Bi$_{2}$Te$_{2}$O$_{7}$ in C2/m, no. 12, uniaxial [100] strain of +2%
functional: optB86b-vdW
elastic strain energy: 2.427 meV atom⁻¹
uniaxial stress σ (positive in tension): 2.510 GPa

MgCN$_{2}$ in R-3m, no. 166, -1% biaxial strain parallel to (0001)
functional: PBEsol
elastic strain energy: 1.374 meV atom⁻¹
avg. in-plane stress (+ = tension): -1.827 GPa

Ta$_{2}$GaC MAX phase, uniaxial [1-100] strain of +2.4%
functional: MACE-MPA-0 (machine-learned potential)
elastic strain energy: 6.731 meV atom⁻¹
uniaxial stress σ (positive in tension): 6.242 GPa

Ta$_{2}$WSiC$_{4}$ in P3m1, no. 156, +0.8% biaxial strain parallel to (0001)
functional: MACE-MPA-0 (machine-learned potential)
elastic strain energy: 1.136 meV atom⁻¹
avg. in-plane stress (+ = tension): 1.800 GPa